α-quartz SiO2 in P3221, Sn on Si's site next to interstitial H, net spin 1 μB at charge 0 and 0 μB at charge -1 by DD-r2SCAN (remark: it has rearranged away from the named sites; such values missed their lab check) → Franck–Condon shift d$_{FC}$ in charge state 0, from the geometry of charge state -1 1.56 eV, Huang–Rhys S of the final charge state 0 after a vertical transition at the geometry of charge state -1 44, effective vibrational energy ħΩ of the charge 0 state along the 0/-1 configuration coordinate 30 meV, Franck–Condon shift d$_{FC}$ in charge state -1, from the geometry of charge state 0 1.96 eV, Huang–Rhys S of the final charge state -1 after a vertical transition at the geometry of charge state 0 56, effective vibrational energy ħΩ of the charge -1 state along the 0/-1 configuration coordinate 30 meV
a single Ir adatom at a B step (with a triangular microfacet) of Os(0001) by transition-state theory on r2SCAN+rVV10 (remark: this method missed its lab check on barriers) → edge-diffusion jump rate per path along the base of the step at 25 °C 0.0020 s⁻¹, edge-diffusion jump rate per path along the base of the step at 100 °C 1.7 s⁻¹, edge-diffusion jump rate per path along the base of the step at 250 °C 3600 s⁻¹, edge-diffusion jump rate per path along the base of the step at 400 °C 250000 s⁻¹
product complex for the gas-phase silylation reaction IrCl3 + SiH2Cl2 → Ir(SiHCl2)Cl2 + HCl, triplet multiplicity by PW6B95-D3(BJ)//ωB97X-D3(BJ) (remark: not checked against measurements; strong spin-orbit coupling is left out) → relative enthalpy at 298 K (vs. separated reactants) -108.9 kJ mol⁻¹
m-zirconia, N interstitial defect (N$_{\mathrm{i}}$), spin magnetic moments of 1 and 0 μB in charge states 0 and -1, respectively, metastable in charge state 0 by r2SCAN meta-GGA (remark: one charge is never the lowest (negative U)) → total mass-weighted distortion ΔQ (0/-1) 3.19 amu^½ Å, ΔR$_{max}$ between charge states 0 and -1 0.36 Å
4H-silicon carbide, Ru replacing Si (RuSi), 4H polytype, charge -1, spin 1/2, on the hexagonal site of Si, about Cs symmetry, nucleus: C with 4 Si at 1.88 to 1.90 Å, 4.77 Å from the atom with the most spin by HSE06 hybrid DFT → ¹³C isotropic hyperfine parameter a$_{iso}$ 14.0 MHz, ¹³C anisotropic hyperfine parameter b (A∥ = a + 2b) 1.15 MHz, site spin magnetisation (Voronoi-cell integration) 0.012 electrons, atomic s spin population ρ$_{s}$ (PAW sphere) 0.002 electrons, integrated p spin density inside the atomic PAW sphere 0.006 electrons
atomic H adsorbed on Al-terminated θ-CuAl2(001) precovered with 2.2 hfac per nm², 1.83 nm² cell, hfac: hexafluoroacetylacetonate by rev-vdW-DF2 (remark: the layer rearranges into a lower form than its reference; the search may have missed a lower arrangement of the layer) → q$_{Bader}$(ads) -0.81 e, change in surface work function after adsorption 0.02 eV, highest harmonic vibrational frequency of the adsorbate 1505 cm-1
additional C atom in a-Mo$_{2}$C, mean of the per-cell values by r2SCAN on a learned potential's geometries (remark: a learned potential made the glass; too high, as those sites weren't relaxed in DFT) → median relative energy of the remaining sites above the ground-state site 2.28 eV
β-Si3N4(0001) with 6.0 NH2 and 6.0 NH per nm², band of the Si-N stretch of NH2 bonded to Si (mixed with the motion of the slab's own bonds; one mode per cell) at the reacting site after the step N-HfCl3* + N2H4 → N-HfCl2(NHNH2)* + HCl (earlier: HfCl4 binds at N-H and loses Cl as HCl), 1.5 nm² cell by GGA-PBEsol (remark: not checked against measurements; the product may have lower forms) → out-of-plane IR intensity per cell 24 km/mol
Ag(111) surface carrying 3.5 adsorbed sulfur atoms per nm², with no termination before adsorption, simulation cell with a 0.86 nm² cross-section parallel to the surface by r2SCAN+rVV10 → mean Bader atomic charge q$_{B}$ of added fcc-site S bonded to 3 neighboring Ag -0.55 e, average S-Ag bond length for added S at an fcc hollow site bonded to 3 Ag 2.427 Å
one Ne atom on free-standing monolayer 1H-MoS2 with a vacancy of one Mo and all its six S neighbours, at the maximum of the minimum-energy path through the sheet by r2SCAN+rVV10 → calculated Γ-point band gap (74-atom sheet supercell) 0.27 eV
Cl diffusion along the Σ13 (320)[001] symmetric tilt grain boundary in fcc Cu by GGA-PBEsol (remark: the same calculation in r2SCAN missed its lab check) → substitutional chlorine energy relative to the most stable chlorine state there 0.22 eV, ΔE(Cl_Cu–V_Cu) vs. the lowest-energy Cl configuration there 0.00 eV, ΔE$_{int}$ for Cl (interstitial or interstitialcy, relative to the most stable Cl state there) 0.44 eV
hydroxylated monoclinic HfO2(001), with 7.6 bridging OH per nm², C atom (in C4H12HfN2; bonded to 3 H and N; one of 4 alike) of the adsorbed product of the step O-H* + O-Hf(NMe2)3* → (O)2Hf(NMe2)2* + HNMe2 (earlier: Hf(NMe2)4 binds at O-H and loses NMe2 as HNMe2), coverage 0.95 per nm² by r2SCAN ΔSCF on r2SCAN+rVV10 geometries (remark: its lab check passed, but had no case like this; the product may have lower forms) → C 1s core ionization energy (relative to the vacuum level of the surface with no adsorbate, calibrated using one experimental peak) 290.54 eV